First-principles data

r²SCAN predicts that an O vacancy close to the o-HfO2(100)/a-SiO2 heterointerface (0.7 Å into orthorhombic HfO2 from interface 1, site bonded to 2 Hf) (remark: one site in one model; the same calculation in HSE06 missed its lab check) has a position of the +1/0 level above the valence-band top of orthorhombic HfO2 of 4.13 eV.